Computed values

We ran HSE06 on V_N near the Si3N4/Al0.25Ga0.75N interface on the polar faces of Al0.25Ga0.75N (1.2 Å into the amorphous Si3N4 from interface 1, the metal face, (0001), of Al0.25Ga0.75N against Si3N4, at a site bonded to 1 Ga + 2 Si) (remark: one site in one model; a metastable level; this method missed its lab check) and found that its thermodynamic charge transition level ε(+3/+2) referenced to the Al0.25Ga0.75N valence band maximum is 1.35 eV, its EC − Et (+3/+2, Al0.25Ga0.75N) is 2.37 eV, its (+3/+2) charge transition level above the VBM of amorphous Si3N4 is 0.66 eV and its E_CBM(a-Si3N4) − ε(+3/+2) is 3.78 eV.